r²SCAN predicts that RhLaSb in Pnma, No. 62 has a formation energy from the elements of -1.10 eV/atom.
r²SCAN predicts that wurtz-kesterite ZnCu2SiS4 has a formation energy from the elements of -0.68 eV/atom.
r²SCAN gives GaMg2CuS4 in I-4, No. 82 a formation energy from the elements of -1.16 eV/atom.
HSE06+D3 gives Cu2BaTe2 in Pnma, No. 62 a formation energy from the elements of -0.96 eV/atom.